DFT results

ordered HfSe1.5S0.5, 2D slab; HSEsol (remark: doubtful: it includes the strain energy of another functional's geometry); mixing enthalpy ΔH_mix with respect to HfSe2 and HfS2 in the same 2D structure: 2.124 meV per atom
ordered HfSe0.25S1.75, 2D slab; TPSS (remark: doubtful: it includes the strain energy of another functional's geometry); mixing enthalpy ΔH_mix with respect to HfSe2 and HfS2 in the same 2D structure: 0.164 meV per atom